Task: estimate the r2SCAN+rVV10 result for HgIn2Te4 (space group P-42m).
Answer: heat of formation -0.4 eV atom⁻¹

Task: estimate the DFT (PBEsol) result for the Ni<sub>2</sub>Be<sub>3</sub>Si (01-11) surface (space group P-3m1) (treated as non-magnetic).
Answer: E<sub>vac</sub> − E<sub>F</sub> 4.6 eV

Q: What does Meep, on r2SCAN with the gap of HSE06 give for Zr<sub>5</sub>Ta<sub>2</sub>Nb<sub>5</sub>O<sub>5</sub>N<sub>15</sub> (space group Cm)?
A: The polarization extinction ratio (PER) of the wire grid at 248 nm is 61.6 dB and the pass-axis transmittance of the wire grid at 248 nm is 41 %.

Q: What does r2SCAN meta-GGA give for the ThVN<sub>3</sub> (02-21) surface (space group R3c)?
A: The surface energy γ is 1.5 J m-2.

Q: What does r2SCAN meta-GGA give for TaO(AsO<sub>4</sub>) (space group C2)?
A: The cell volume per atom is 12 A^3/atom.

Q: What does r2SCAN meta-GGA give for the ZrSn<sub>2</sub>O<sub>6</sub> (1 0 0) surface (space group Cmmm)?
A: The surface energy γ is 1.3 J m-2.

Q: What does an optimally tuned hybrid (PBE-based) give for CuAlS2 (space group Pmc21)?
A: The short-range HFX fraction α<sub>SR</sub> (tuned) is 25.9 % and the mean-square spread of the Wannier orbital chosen for optimal tuning is 3.29 Å².

Task: estimate the r2SCAN meta-GGA result for high-pressure cubic PdF<sub>2</sub> (temperature: 300).
Answer: 4ph scattering rate Γ<sub>4ph</sub> normalised by the total rate for heat-carrying modes at room temperature (BTE with r2SCAN force constants) 11.1 % and Λ<sub>50</sub> at room temperature (phonon BTE, r2SCAN) 29.0 nm